Computed values

BPTa2 (P63/mmc), (11-20) slab, 6.6-Å-thick slab
functional: vdW-DF2
remark: doubtful: it includes the strain energy of another functional's geometry
surface energy: 2.6 J/m2

TaNb6 (I4/mmm), (100) surface, 4.9 Å film
functional: HSE06 hybrid DFT
remark: doubtful: it includes the strain energy of another functional's geometry
surface energy: 2.4 J/m2

CoHfSi (Pnma), (001) slab, 14.0-Å-thick slab
functional: HSE06 hybrid DFT
remark: doubtful: it includes the strain energy of another functional's geometry
surface energy: 2.9 J/m2

CoPt2Ge4 (C2/m), (110) surface, 9.5 Å film
functional: rev-vdW-DF2
remark: doubtful: it includes the strain energy of another functional's geometry
surface energy: 1.4 J/m2

Li2O (Fm-3m), (311) surface, 5.5 Å film
functional: r²SCAN+D3(BJ)-ATM
surface energy: 1.8 J/m2

SSb4Sc5 (I4/mmm), (100) slab, 8.1-Å-thick slab
functional: r²SCAN+D3(BJ)-ATM
surface energy: 1.2 J/m2

BiPSr2Zn (P21/m), (010) slab, 8.9-Å-thick slab
functional: r2SCAN meta-GGA
surface energy: 0.8 J/m2

L21 Cu2GdIn, (110) slab, 4.6-Å-thick slab
functional: N12
remark: doubtful: it includes the strain energy of another functional's geometry
surface energy: 1.1 J/m2

RhPdZnGa (F-43m), (110) surface, 4.2 Å film
functional: DFT (PBEsol)
surface energy: 1.5 J/m2

Ir3Y (C2/m), (100) slab, 4.3-Å-thick slab
functional: r2SCAN meta-GGA
surface energy: 2.1 J/m2

Fe6Ge4Mg (R-3m), (0001) slab, 6.5-Å-thick slab
functional: r2SCAN meta-GGA
surface energy: 1.5 J/m2

thortveitite-type Co2O7P2, (110) slab, 15.0-Å-thick slab
functional: CHGNet 0.3.0 (machine-learned potential)
surface energy: 0.2 J/m2

Al3Nb2Ru (P63/mmc), (10-10) slab, 8.9-Å-thick slab
functional: r²SCAN+SOC
remark: doubtful: it includes the strain energy of another functional's geometry
surface energy: 1.9 J/m2

ClCsO3 (R3m), (11-20) slab, 12.7-Å-thick slab
functional: AM05
surface energy: 0.1 J/m2

CaPdAgZn (R3m), (11-20) surface, 8.8 Å film
functional: DFT-LDA
remark: doubtful: it includes the strain energy of another functional's geometry
surface energy: 1.1 J/m2

perovskite CdO3Sn, (100) slab, 5.6-Å-thick slab
functional: r²SCAN+D3(BJ)-ATM
surface energy: 1.4 J/m2